| Crystal | Symmetry | System | Functional | Remark | Surface energy [J/m²] |
|---|---|---|---|---|---|
| orthorhombic Ru₃Rh(001) surface | Cmcm | 6.5 Å film | PET-OMAD-S (machine-learned potential) | - | 2.7 |
| CsCl-type LaHg | Pm-3m | (110) surface, 11.1 Å film | PBEsol | - | 1.1 |
| YSc5N6 | C2/m | (100) surface, 14.6 Å film | PET-OMAD-S (machine-learned potential) | - | 2.9 |
| orthorhombic Sn₂S₃Se(110) surface | Imm2 | 5.2 Å film | PBEsol | - | 0.4 |
| HfWN2 | P-6m2 | (11-20) surface, 7.3 Å film | LDA | - | 2.9 |
| HfTiS4 | Pc | (010) surface, 6.2 Å film | PET-OMAD-S (machine-learned potential) | doubtful | 0.4 |
| Ta2AsP | Imm2 | (010) surface, 5.1 Å film | LDA | doubtful: it includes the strain energy of another functional's geometry | 2.9 |
| tetragonal CuNi(110) surface | P4/mmm | 5.3 Å film | PET-OMat-S (machine-learned potential) | - | 2.0 |
| rhombohedral CdZnS₂(112̄0) surface | R3m | 7.9 Å film | LDA | doubtful: it includes the strain energy of another functional's geometry | 0.5 |
| hexagonal molybdenum mononitride (MoN) | P6₃/mmc | (112̄0)-oriented surface, 5.7 Å film | r2SCAN | - | 2.5 |
| hexagonal titanium mononitride (TiN) | P6₃/mmc | (101̄0)-oriented surface, 7.6 Å film | PBE | doubtful: it includes the strain energy of another functional's geometry | 2.2 |
| orthorhombic Zr₃CN₂(010) surface | Immm | 4.6 Å film | PBE | - | 1.5 |
| Ni2GeSi | Pmc21 | (010) surface, 5.6 Å film | MACE-MPA-0 (machine-learned potential) | - | 1.8 |
| chalcopyrite copper aluminium diselenide(110) surface | - | 5.9 Å film | PET-OMat-S (machine-learned potential) | - | 0.3 |
| monoclinic FeNiSi₂(100) surface | P2₁ | 4.5 Å film | PET-OMat-S (machine-learned potential) | - | 1.5 |
| Pb2SSe | P2/m | (110) surface, 11.0 Å film | PBEsol | - | 0.5 |